First-principles data

According to r2SCAN ΔSCF on r2SCAN+rVV10 geometries, an F atom (bonded to W; one of 4 alike) of intact adsorbed WF6 on Al2O3(0001) (α phase, clean surface) (coverage 0.73 per nm²) (remark: not checked against measurements; partly dissociated, with a bond stretched by over 18%; at best metastable, as a reacted form is lower; a bond of the surface opens) has a F 1s CLS in the initial-state approximation, relative to F bonded to W in isolated WF6 molecules of -1.57 eV.